{"formula": "CaOSZn", "sg": "P63mc, No. 186", "case": "(11-20) surface, CaOSZn termination above CaOSZn, from the bulk band edges", "xc": "r²SCAN", "ionization potential [eV]": 5.26}
{"formula": "BaN10Si7", "sg": "Pc, No. 7", "case": "Si_N, 2a position with (x, y, z) = (0.22, 0.16, 0.34)", "xc": "r2SCAN with HSE06 band edges", "remark": "further charges may be stable", "unpaired electrons (charge +3)": 0.00, "unpaired electrons (charge +2)": 1, "unpaired electrons (charge +1)": 0.00, "unpaired electrons (charge 0)": 1, "unpaired electrons (charge -1)": 0.00}
{"formula": "Ca4N4Si", "sg": "P21/c, No. 14", "case": "V_Si", "xc": "r2SCAN with HSE06 band edges", "unpaired electrons (charge -2)": 0.00}
{"formula": "α-BrNTi", "case": "Nb_Ti", "xc": "r2SCAN+rVV10 with HSE06 band edges", "remark": "further charges may be stable", "transition level below conduction band (+1/0) [eV]": 0.01}
{"formula": "rutile TiO2", "sg": "P42/mnm", "case": "interstitial H next to interstitial H", "xc": "HSE", "remark": "sensitive to the host's soft mode", "transition level above valence band (+2/0) [eV]": 3.15, "transition level below conduction band (+2/0) [eV]": 0.23}
{"formula": "monoclinic O2Zr", "sg": "P21/c, No. 14", "case": "Sr_Zr-Y_Zr", "xc": "r²SCAN", "binding energy (positive if they attract) (Sr_Zr(-2) + Y_Zr(-1) → Sr_Zr–Y_Zr(-3)) [eV]": -0.29}
{"formula": "AlIn3N4", "sg": "Cm, No. 8", "case": "Mg_In, 2a position with (x, y, z) = (0, 0, 0)", "xc": "HSE", "remark": "further charges may be stable", "transition level above valence band (0/-1) [eV]": 0.17, "transition level below conduction band (0/-1) [eV]": 1.24}
{"formula": "CCdN2", "sg": "R-3m, No. 166", "case": "N_Cd, chemical potentials set by the host's decomposition products", "xc": "r2SCAN with HSE06 band edges", "formation energy with Fermi level at valence band top (charge +1) [eV]": 4.94, "formation energy with Fermi level at valence band top (charge -1) [eV]": 5.19}
{"formula": "pyrite-type GeN2", "sg": "Pa-3", "case": "C on N's site, in equilibrium with the phases into which the crystal would decompose", "xc": "r2SCAN with HSE06 band edges", "remark": "further charges may be stable", "formation energy with Fermi level at valence band top (charge -1) [eV]": 2.38}
{"formula": "anosovite-type N5Ta3", "case": "interchange of one N atom and one Ta atom, charge: 0", "xc": "r²SCAN", "remark": "ends as another defect, in which an exchanged atom lies far from the site that it was given", "energy to exchange two nearby atoms [eV]": 10.98}
{"formula": "Ca5(BO3)3F", "sg": "Cm", "case": "N on O's site, site 4b at 0.43 0.23 0.24", "xc": "r2SCAN with HSE06 band edges", "unpaired electrons (charge +1)": 0.00, "unpaired electrons (charge 0)": 1, "unpaired electrons (charge -1)": 0.00}
{"formula": "VxSn1−xO2 (x = 0.625)", "sg": "Cmmm, No. 65", "case": "statistically disordered mixed crystal", "xc": "r2SCAN+U", "remark": "The cell didn't keep the structure that is given, since the atoms of one kind of site moved 0.21 Å together, so its values are those of a distorted form", "mean sizes of spin moments in atomic spheres (V) [μB]": 0.83}
{"formula": "MgO8S2Sr", "sg": "R-3, No. 148", "case": "neutral V_O, 6c site (0, 0, 0.32), under O-rich conditions", "xc": "r²SCAN", "formation energy [eV]": 3.16}
{"formula": "Ca3Zn3Te2O12", "sg": "Ia-3d", "case": "N on O's site", "xc": "DD-RSH-CAM", "transition level above valence band (+1/0) [eV]": 2.62, "transition level below conduction band (+1/0) [eV]": 3.39, "transition level above valence band (0/-1) [eV]": 4.01, "transition level below conduction band (0/-1) [eV]": 2.00}
{"formula": "Ba2Se2SnTe2", "sg": "P21/m, No. 11", "case": "(001) surface, Ba termination above Te, from the bulk band edges", "xc": "HSE", "electron affinity [eV]": 2.45}
{"formula": "BaSrPdCu", "sg": "R3m", "xc": "r2SCAN+rVV10", "layer strain when freed [%]": 0.5, "layer spacing in the crystal [Å]": 8.00, "shortest contact between layers [Å]": 4.75}
{"formula": "TiSnO4", "sg": "Cm", "case": "Sn vacancy, site 2a at 0.68 0 0.65", "xc": "r2SCAN with HSE06 band edges", "unpaired electrons (charge +1)": 1, "unpaired electrons (charge 0)": 2, "unpaired electrons (charge -1)": 1, "unpaired electrons (charge -2)": 0.00, "unpaired electrons (charge -4)": 0.00}
{"formula": "AgTe2Y", "sg": "P3m1, No. 156", "case": "(10-12) surface, Te termination above Y, from the bulk band edges", "xc": "r2SCAN+rVV10", "ionization potential [eV]": 5.14}
{"formula": "zircon-type O4PSc", "sg": "I41/amd, No. 141", "case": "V_Sc", "xc": "r2SCAN with HSE06 band edges", "emission width at 300 K (electron capture at charge -2) [eV]": 0.79}
{"formula": "BaAl2(P2O7)2", "sg": "P-1", "case": "Mg on Al's site", "xc": "r2SCAN with HSE06 band edges", "remark": "further charges may be stable", "transition level above valence band (0/-1) [eV]": 1.85, "transition level below conduction band (0/-1) [eV]": 5.63}
{"formula": "BrScSe", "sg": "Pmmn, No. 59", "xc": "r2SCAN+rVV10", "volume [Å³/atom]": 26.7}
{"formula": "Ca2O4Pd", "sg": "Pbam, No. 55", "case": "C_O, Wyckoff position 4g (0.21, 0.05, 0), in equilibrium with the host's decomposition products", "xc": "r2SCAN with HSE06 band edges", "remark": "further charges may be stable", "formation energy with Fermi level at valence band top (charge 0) [eV]": 7.18}
{"formula": "PbTe", "sg": "Pm-3m", "case": "(211) surface, ending in PbTe over PbTe", "xc": "r2SCAN+rVV10", "work function [eV]": 4.39, "lab value": "PbTe (cubic, Fm-3m): work function = 5 eV (298 K)"}
{"formula": "Si2BAs", "sg": "I-42d", "case": "(101) surface, ending in As over Si, from the bulk band edges", "xc": "r²SCAN", "ionization potential [eV]": 5.25}
{"formula": "MgP2Si", "sg": "Pna21, No. 33", "case": "As_Si", "xc": "DD-RSH-CAM", "transition level above valence band (+1/0) [eV]": 1.69, "transition level below conduction band (+1/0) [eV]": 1.04, "transition level above valence band (0/-1) [eV]": 2.07, "transition level below conduction band (0/-1) [eV]": 0.65}
{"formula": "MgGa2SnAs4", "sg": "I-42m", "case": "(110) surface, ending in half a plane of Ga2As2 over MgSnAs2", "xc": "r2SCAN+rVV10", "calculated gap at face [eV]": 0.82}
{"formula": "Cu2S2SiTe2Zn", "sg": "C2, No. 5", "case": "(001) surface, half a layer of Zn termination above Te", "xc": "r²SCAN", "calculated gap at face [eV]": 1.11}
{"formula": "SnO2", "sg": "P42/mnm", "case": "Hf migration by the vacancy mechanism, rutile, on Sn's site, paired with a vacancy of Sn, charge -4", "xc": "r²SCAN", "remark": "r2SCAN's barrier changed by -0.36 eV from the smaller supercell to the larger, so it may not be converged in the cell's size", "migration barrier (along [0 0 1]) [eV]": 3.38, "top of the highest hop in which the guest moves [eV]": 2.70, "upper bound on the migration barrier (in all three dimensions) [eV]": 3.63}
{"formula": "CaMg3N4Si", "sg": "I41/a, No. 88", "case": "V_Ca", "xc": "r2SCAN with HSE06 band edges", "remark": "further charges may be stable", "unpaired electrons (charge -1)": 1, "unpaired electrons (charge -2)": 0.00}
{"formula": "La2O4", "sg": "C2/m, No. 12", "case": "N_O, 4i Wyckoff site with reduced coordinates (0.43, 0, 0.57)", "xc": "r2SCAN with HSE06 band edges", "zero phonon line (hole capture at charge -1) [eV]": 2.77, "relaxation energy (hole capture at charge -1) [eV]": 1.09, "mean phonon energy (hole capture at charge -1) [meV]": 69, "lower bound on the Huang Rhys factor (hole capture at charge -1)": 15.8, "classical barrier to nonradiative capture (hole capture at charge -1) [eV]": 0.65, "emission peak if radiative (hole capture at charge -1) [eV]": 1.68}
{"formula": "chalcopyrite BeN2Si", "case": "Be_Si, growth conditions giving the lowest defect formation energy", "xc": "r2SCAN with HSE06 band edges", "formation energy with Fermi level in mid gap [eV]": 2.98}
{"formula": "CCaN2", "sg": "R-3m, No. 166", "case": "neutral V_C, C-rich limit", "xc": "r²SCAN", "formation energy [eV]": 3.46}